Calculations on strontium substituting for calcium (site 1 of 2) in monoclinic SmCa₄B₃O₁₀ (Cm) (1 in 8) with DFT (r2SCAN) (remark: doubtful: it includes the strain energy of another functional's geometry) yield a substitution energy of 0.0 eV.
With r2SCAN+rVV10, we obtain for lithium substituting for germanium (site 2 of 2) in trigonal ScGe₂BiSe₅ (P3m1) (1 in 8) a substitution energy of -1.9 eV.